Calculated properties

[transition-state theory on RPBE] a single Ni adatom at a close-packed step of fcc Co(100) (remark: the same calculation in r2SCAN+rVV10 missed its lab check on barriers; the prefactor is assumed, and may be tenfold off): step-down rate per path via exchange with a step-edge atom at 25 °C = 0.47 s⁻¹, step-down rate per path via exchange with a step-edge atom at 100 °C = 180 s⁻¹, step-down rate per path via exchange with a step-edge atom at 250 °C = 150000 s⁻¹, step-down rate per path via exchange with a step-edge atom at 400 °C = 6.5e+06 s⁻¹
[transition-state theory on PBEsol with r2SCAN+rVV10's prefactor] isolated Sb adatom at the B-type step (triangular microfacet) on Ag(111) (remark: the same calculation in r2SCAN+rVV10 missed its lab check on barriers; the prefactor is assumed, and may be tenfold off; only a scale, as the barrier is under 3 kT): step-down rate per path via exchange with a step-edge atom at 25 °C = 1.2e+11 s⁻¹, step-down rate per path via exchange with a step-edge atom at 100 °C = 2.1e+11 s⁻¹, step-down rate per path via exchange with a step-edge atom at 250 °C = 3.9e+11 s⁻¹, step-down rate per path via exchange with a step-edge atom at 400 °C = 5.5e+11 s⁻¹